RPBE ΔSCF on r²SCAN+rVV10 geometries predicts that a surface Ti atom (bonded to 8 Si, and to C of the adsorbate; 0.1 Å above the adsorbate-free surface's top heavy atom) beside intact adsorbed HfCp(NMe2)3 on bare C54-TiSi2(001) (coverage 0.64 per nm²) (remark: its lab check passed, but had no case like this; the thin slab distorts; the surface is metastable, as it has a lower form; partly dissociated, with a bond stretched by over 18%) has a core-level Ti 2p3/2 binding-energy shift (relative to the substrate's own line) of 0.56 eV.
PBEsol ΔSCF on r²SCAN+rVV10 geometries gives a surface Ti atom (bonded to 5 N, and to Cl of the adsorbate; 0.1 Å above the adsorbate-free surface's top heavy atom) beside reacted ClF3 (split into Cl (on Ti) and 3 × F (on Ti)) on clean TiN(100) surface (coverage 0.86 per nm²) (remark: its lab check passed, but had no case like this; other products may be lower) a core-level Ti 2p3/2 binding-energy shift (relative to the substrate's own line) of 0.56 eV.